Simulation summary

Formula & Symmetry & Case & Theory & Remark & Result & lab value \\
\hline
CoAg4Al3 & No. 25 & Fe(Co) center, sublattice concentration 1/4 & DFT (PBEsol) & - & density of states within about 0.4 eV of the Fermi level 0.470 states/eV per atom; spin polarisation near the Fermi level -18.17 %; net spin moment of the cell 3.225 μB; largest spin moment on one atom 2.286 μB & - \\
PtTe & No. 166 & - & rMS-RPBEl & - & density of states within about 0.4 eV of the Fermi level 0.437 states/eV per atom & - \\
Ir3PtAl4 & P4/mmm & (110) surface, 4.1 Å film & DFT (PBEsol) & - & surface energy 2.37 J/m² & - \\
Zr2NbCN2 & No. 139 & (001)-oriented surface, 13.7 Å thin film & r²SCAN+rVV10 & - & density of states within about 0.2 eV of the Fermi level 0.301 states/eV per atom & - \\
La6Ag2Zn & No. 164 & (11-20)-oriented surface, 10.9 Å thin film & DFT (PBEsol) & - & surface energy 0.77 J/m² & - \\
CoPSe & P21/c & (100) surface, 11.1 Å film & HISS & - & electron affinity 4.25 eV & - \\
YCu2Ga2 & No. 139 & Va(Y)⁰ center, 25-atom simulation cell, with respect to the elemental phases & r2SCAN meta-GGA & - & formation energy 4.42 eV & - \\
InTaO4 (indium tantalate) & No. 12 & W(Ta) center, sublattice concentration 1/6 & r²SCAN+D3(BJ) & - & net spin moment of the cell 1 μB & - \\
rhombohedral lithium niobate & No. 161 & Pd(Nb) center, sublattice concentration 1/8 & r2SCAN meta-GGA & - & net spin moment of the cell 1 μB; largest spin moment on one atom 0.254 μB & - \\
VNi6Si & No. 123 & Pt(Ni) center (next to 8 Ni and 4 Si), Pt doping level: 8.33% & r²SCAN+rVV10 & doubtful: the average over energy may be far from the value at the Fermi level itself, and can even change the other way & density of states within about 0.4 eV of the Fermi level 0.788 states/eV per atom & - \\
ZnTiO3 (zinc metatitanate) & No. 2 & (110)-oriented surface, 11.7 Å thin film & HSE06 hybrid DFT & - & calculated smallest direct gap 4.661 eV & bulk ZnTiO3 (R-3): band gap = 3.1 eV \\
TaPt2Si3 & No. 26 & (110)-oriented surface, 10.0 Å thin film & DFT (PBEsol) & - & work function 4.87 eV & - \\
PbTaNbV2O11 & No. 160 & - & DD-RSH-CAM & - & calculated band gap 5.04 eV & - \\
GeSi3 & I-42d & (110) surface, 15.5 Å film, hydrogen-capped & DFT (PBEsol) & - & ionization energy 4.50 eV & - \\
NbTe2 (niobium ditelluride) & - & 2D slab & r2SCAN meta-GGA & - & work function 5.16 eV & - \\
Mg2Zn3Se2Te3 & No. 160 & (11-20)-oriented surface, 4.3 Å thin film & HISS+SOC & - & calculated band gap 3.21 eV & - \\